DFT results

a 5-atom Co cluster on bare GaN(10-10), unreacted with the surface
functional: rev-vdW-DF2
remark: the same calculation in r2SCAN+rVV10 missed its lab check; its magnetic state differs between methods
energy of the heaped or upright form less the flat-lying form: 0.51 eV

molybdenum cluster (n = 4) on a bare AlN(101̄0) substrate, no reaction with the surface
functional: HSE06+D3(BJ)//r2SCAN+rVV10
remark: the same calculation in r2SCAN+rVV10 missed its lab check; the program warned about an electronic state; the flat form isn't level
energy of the heaped or upright form less the flat-lying form: 0.92 eV